DFT results

With r2SCAN, we obtain for the (010) face of Ba-Ag-Cu compound Ba2AgCu [P2_1/m, No. 11] (9.3 Å film) a density of electronic states g(E) within roughly 0.2 eV on either side of the Fermi level of 0.778 states/eV per atom. With r2SCAN, we obtain for Zn_{W} in W2B (tungsten hemiboride) [I4/mcm, No. 140] (1 in 16) a density of electronic states g(E) within roughly 0.4 eV on either side of the Fermi level of 0.454 states/eV per atom. With PBEsol, we obtain for Sn_{Tl} in francium silver thallium iodide Fr2AgTlI6 [Fm-3m, No. 225] (1 in 4) (remark: doubtful) a density of electronic states g(E) within roughly 0.4 eV on either side of the Fermi level of 0.296 states/eV per atom. Calculations on the (010) surface of Ca2Zn3Al [Cm] (6.7 Å film) with SOGGA yield a work function Φ of 3.6 eV. With HSE06, we obtain for the (100) face of Ba-Pd-Ag compound BaPd2Ag4 [I4/mmm, No. 139] (10.5 Å film) (remark: doubtful) a work function Φ of 3.4 eV. Calculations on the (110) face of V-Fe compound V3Fe2 [P4/mmm, No. 123] (8.1 Å film) with r2SCAN (remark: doubtful) yield a surface energy γ of 2.5 J m-2. With HSE06, we obtain for the (100) surface of Ta3Nb2Fe [Cmmm] (9.0 Å film) a computed energy band gap of 0.0 eV. With HSE06, we obtain for the (100) face of beryllium cadmium selenide BeCdSe2 [Pmn2_1, No. 31] (11.7 Å film) a surface energy γ of 0.3 J m-2. With HSE06, we obtain for the (110) face of ordered SrMg0.5Zn0.5 [Fm-3m, No. 225] (5.6 Å film) a computed energy band gap of 0.0 eV. With LDA, we obtain for the (010) surface of SrAu2SnSe4 [I222] (11.8 Å film) an E_vac − E_VBM of 5.3 eV. With HISS, we obtain for the (110) face of HfNb2CN2 [I4mm, No. 107] (8.9 Å film) a density of electronic states g(E) within roughly 0.2 eV on either side of the Fermi level of 0.212 states/eV per atom. With TM, we obtain for Ta_{Ti}⁰ in Ti-Ta-Nb-Ru compound TiTaNbRu3 [P4mm, No. 99] (24-atom cell) a density of electronic states g(E) within roughly 0.4 eV on either side of the Fermi level of 0.735 states/eV per atom.